Computed values

## a-InGaZnO4 cooled at a rate of 3 × 10¹² K/s, In atom (bonded to 6 O at 2.12 to 2.49 Å), quenched sample no. 4, free of defects
LAK on r²SCAN geometries results
remark: such values missed their lab check, which had only other elements; a learned potential made the glass; the sign means little, as η is near 1
quadrupole coupling C_Q of ¹¹⁵In: -142 MHz